We ran GGA-PBE on tetragonal Be3CoO4 (I-42m) and found that its hole mass (harmonic mean over directions) is 5.893 m_e, its shear modulus (Hill average) is 100.4 GPa, its Young's modulus (Hill average) is 255.3 GPa, its elastic constant C11 is 284.6 GPa, its elastic constant C12 is 141.4 GPa and its elastic constant C13 is 143.4 GPa.
When monoclinic GaAlS3 (Cc) (ε_biax = +0.75% in the (001) plane) is calculated with r2SCAN meta-GGA, the hole mass (harmonic mean over directions) is 1.454 m_e, the energy relative to the unstrained cell is 0.369 meV/atom and the mean in-plane stress, positive in tension is 0.502 GPa.
When monoclinic Mg3N2O8 (P2_1/c) (under uniaxial strain of -1% in the [001] direction) is calculated with PBE+D3 (remark: doubtful), the hole mass (harmonic mean over directions) is 6.754 m_e.
When monoclinic CdMg5Te6 (C2) is calculated with DFT-LDA, the hole mass (harmonic mean over directions) is 0.472 m_e.
We ran r²SCAN+rVV10 on a two-dimensional structure of ZrSn2S6 and found that its hole mass (harmonic mean over directions) is 0.394 m_e.
We ran AM05 on tetragonal Sr2SnZrS2O4 (I4/m) (remark: doubtful) and found that its hole mass (harmonic mean over directions) is 4.726 m_e.
We ran GGA-PBEsol on Pb2TiSnO6 (Pmm2) (-0.75% biaxial strain in the (001) plane) and found that its hole mass (harmonic mean over directions) is 0.539 m_e, its energy relative to the unstrained cell is 1.135 meV/atom and its mean in-plane stress, positive in tension is -1.685 GPa.
We ran GGA-PBEsol on orthorhombic TiGe3O8 (Immm) (at the lattice parameters of SiGe3O8) and found that its hole mass (harmonic mean over directions) is 1.361 m_e.
We ran r2SCAN meta-GGA on trigonal YLaAl2O6 (P-3m1) and found that its hole mass (harmonic mean over directions) is 1.770 m_e.
When monoclinic Li5AgCl6 (C2/m) is calculated with vdW-DF-C09, the hole mass (harmonic mean over directions) is 1.711 m_e.
When InGaSe2 (P3m1) is calculated with PBEsol+D3(BJ), the hole mass (harmonic mean over directions) is 0.106 m_e.
When cubic KTaO3 (ε_biax = +2.4% in the (111) plane) is calculated with GGA-PBEsol (remark: doubtful), the hole mass (harmonic mean over directions) is 1.510 m_e.
When SnGeO4 (I41md) (+3% biaxial strain in the (001) plane, other dimensions held) is calculated with GGA-PBEsol, the hole mass (harmonic mean over directions) is 1.461 m_e, the energy relative to the unstrained cell is 20.26 meV/atom and the mean in-plane stress, positive in tension is 9.556 GPa.
We ran r2SCAN meta-GGA on GaAlN2 (P3m1) (-1% biaxial strain in the (0001) plane) and found that its hole mass (harmonic mean over directions) is 0.624 m_e.
We ran SCAN on KH2PO3Te (Cm) (-1.2% uniaxial strain along [010]) (remark: doubtful) and found that its hole mass (harmonic mean over directions) is 1.732 m_e.
When a two-dimensional structure of SnS (at the lattice parameters of SnSe) is calculated with optB86b-vdW (remark: doubtful), the hole mass (harmonic mean over directions) is 1.357 m_e.
We ran GGA-PBEsol on CsCl-type RbCl (ε_biax = -0.5% in the (110) plane) (remark: doubtful) and found that its hole mass (harmonic mean over directions) is 1.374 m_e.
We ran r2SCAN meta-GGA on orthorhombic MoO3 (Pna2_1) ([001], [010] shear strain component = +0.75%) (remark: doubtful) and found that its hole mass (harmonic mean over directions) is 3.354 m_e.
We ran GGA-PBE on clinopyroxene MgGeO3 (under uniaxial strain of +1.5% in the [001] direction) and found that its hole mass (harmonic mean over directions) is 2.148 m_e, its energy relative to the unstrained cell is 1.421 meV/atom and its uniaxial stress, positive in tension is 2.931 GPa.
When PbSiC2 (P3m1) (on the lattice of SnSiC2) is calculated with GGA-PBE, the hole mass (harmonic mean over directions) is 0.417 m_e.
When tetragonal MgSnS2 (P4/nmm) is calculated with optB88-vdW, the hole mass (harmonic mean over directions) is 1.133 m_e.
We ran GGA-PBE on orthorhombic Ge2CO6 (C222) (remark: doubtful) and found that its hole mass (harmonic mean over directions) is 3.404 m_e.
We ran GGA-PBE on rhombohedral Ti2Pt2GeSi (R3m) (ε_biax = +1.6% in the (0001) plane) and found that its hole mass (harmonic mean over directions) is 0.686 m_e, its energy relative to the unstrained cell is 7.447 meV/atom and its mean in-plane stress, positive in tension is 4.504 GPa.
We ran GGA-PBE on hexagonal Bi2InGaO6 (P-6m2) (at a pressure of 1.5 GPa) and found that its hole mass (harmonic mean over directions) is 1.342 m_e.
We ran GGA-PBE on orthorhombic Cd2Zn3Se4Te (Imm2) (remark: doubtful) and found that its hole mass (harmonic mean over directions) is 0.177 m_e.
When orthorhombic ZrTiO4 (Cmmm) (ε_biax = +1% in the (001) plane) is calculated with DFT-LDA, the hole mass (harmonic mean over directions) is 2.064 m_e.
When Pb2InNbO6 (Amm2) (+2% biaxial strain in the (100) plane, other dimensions held) is calculated with mBJ, the hole mass (harmonic mean over directions) is 0.962 m_e.
When monoclinic GeSi4C5 (Cm) (at a pressure of 12 GPa) is calculated with r2SCAN meta-GGA, the hole mass (harmonic mean over directions) is 0.467 m_e.
When tetragonal Al2S2Te (I4_1md) (at the lattice parameters of Ga2S2Te) is calculated with DFT-LDA, the hole mass (harmonic mean over directions) is 1.573 m_e.
When rhombohedral Li2ZrTeO6 (R3) is calculated with revTPSS (remark: doubtful), the hole mass (harmonic mean over directions) is 2.756 m_e.
We ran r2SCAN meta-GGA on monoclinic GaVC2 (Cm) (ε_biax = +1.5% in the (001) plane) (remark: doubtful) and found that its hole mass (harmonic mean over directions) is 1.494 m_e.
We ran GGA-PBE on monoclinic Ba4Cu2O3Se3 (Cm) and found that its hole mass (harmonic mean over directions) is 0.339 m_e.